Calculated properties

When a defect pair of a Li interstitial defect and Li at the Ga position in α-GaN (net charge +1, S = 1 spin state, roughly Cs-symmetric) is calculated with DD-PBE0 on HSE06 geometries, the total spin population on the Ga atoms is -0.03 electrons, the total spin population on the Li atoms is 0.07 electrons and the total spin population on the N atoms is 1.96 electrons.
We ran hybrid DFT (HSE06) on Mo at the Ga position in β-Ga₂O₃ (C2/m) (defect charge 0, S = 3/2, Ga position (6 × O, d_avg = 2.00 Å), ~Cs point symmetry) and found that its total spin population on the Ga atoms is 0.06 electrons, its total spin population on the Mo atoms is 2.45 electrons and its total spin population on the O atoms is 0.48 electrons.
When a Ga-on-P antisite in zinc-blende GaP (charge q = 0, electron spin 1, symmetry ≈ C_3v) is calculated with r2SCAN on HSE06 geometries (remark: the ground state is unsure), the total spin population on the Ga atoms is 1.26 electrons and the total spin population on the P atoms is 0.74 electrons.